Q: What does PBE give for orthorhombic ordered W₀.₅Mo₀.₅N (Pmc2₁) (+3% (100) biaxial strain)?
A: The density of states within about 0.2 eV of the Fermi level is 0.463 states/eV per atom.

Task: estimate the r²SCAN result for orthorhombic ordered Na₀.₅Li₀.₅AuGe (Imm2) (+2.4% (100) biaxial strain).
Answer: density of states within about 0.2 eV of the Fermi level 0.254 states/eV per atom, energy relative to the unstrained cell 3.990 meV/atom and mean in-plane stress, positive in tension 1.402 GPa

Task: estimate the r2SCAN+D3(BJ) result for tetragonal SnCdCu₂O₄ (I4mm) (pressure: 5 GPa).
Answer: density of states within about 0.2 eV of the Fermi level 0.382 states/eV per atom

Task: estimate the revTPSS result for hcp Cd (P6₃/mmc).
Answer: density of states within about 0.2 eV of the Fermi level 0.241 states/eV per atom and mean Fermi velocity 13.37 10⁵ m/s

Task: estimate the PBEsol result for orthorhombic In₄N₃As (Amm2).
Answer: density of states within about 0.2 eV of the Fermi level 0.125 states/eV per atom

Q: What does LDA give for trigonal Ni₃IrSi₂ (P3̄m1)?
A: The density of states within about 0.2 eV of the Fermi level is 0.402 states/eV per atom.

Task: estimate the revTPSS result for rhombohedral Al₂Ti₅C₃ (R3̄m) (+1.5% (0001) biaxial strain).
Answer: density of states within about 0.2 eV of the Fermi level 0.309 states/eV per atom

Q: What does r²SCAN give for hexagonal HfN (P6₃/mmc) (uniaxially strained by +2.4% along [0001])?
A: The density of states within about 0.2 eV of the Fermi level is 0.275 states/eV per atom, the energy relative to the unstrained cell is 10.97 meV/atom and the uniaxial stress, positive in tension is 12.62 GPa.

Task: estimate the PBEsol result for trigonal Sn₂CuPt (P3̄m1) (+0.8% (0001) biaxial strain).
Answer: density of states within about 0.2 eV of the Fermi level 0.383 states/eV per atom, mean Fermi velocity 8.841 10⁵ m/s and mean in-plane stress, positive in tension 1.400 GPa

Task: estimate the PBE+D3(BJ) result for monoclinic BiSb₃Te₆ (Cm) ((001) in-plane biaxial strain of +2%, no out-of-plane cell relaxation) (remark: doubtful: the k-mesh, or the interpolation on it, may be too coarse).
Answer: density of states within about 0.2 eV of the Fermi level 0.056 states/eV per atom

Q: What does LDA give for monoclinic ordered Ta₀.₅Nb₀.₅W (P2/m)?
A: The density of states within about 0.2 eV of the Fermi level is 0.662 states/eV per atom.

Task: estimate the r²SCAN result for orthorhombic ordered AlTe₀.₅S₀.₅ (Fmmm).
Answer: density of states within about 0.2 eV of the Fermi level 0.102 states/eV per atom

Task: estimate the PBEsol result for tetragonal NiCoHfSi₂ (I4̄m2) (-0.75% (100) biaxial strain).
Answer: density of states within about 0.2 eV of the Fermi level 0.699 states/eV per atom, spin polarisation near the Fermi level 4.40 %, largest spin moment on one atom 0.264 μB, energy relative to the unstrained cell 1.501 meV/atom and mean in-plane stress, positive in tension -2.465 GPa

Task: estimate the PBE result for LiCu2 (I4/mmm).
Answer: density of states within about 0.2 eV of the Fermi level 0.308 states/eV per atom

Q: What does PBEsol give for tetragonal TlCu₂Se₂ (I4/mmm) (under uniaxial strain of +3% in the [100] direction, other dimensions fixed)?
A: The density of states within about 0.2 eV of the Fermi level is 0.479 states/eV per atom, the energy relative to the unstrained cell is 3.896 meV/atom and the uniaxial stress, positive in tension is 2.240 GPa.

Q: What does PBE give for tetragonal Cu₂Pb (I4/mmm) (cell parameters taken from MgCu₂)?
A: The density of states within about 0.2 eV of the Fermi level is 0.393 states/eV per atom and the mean Fermi velocity is 8.973 10⁵ m/s.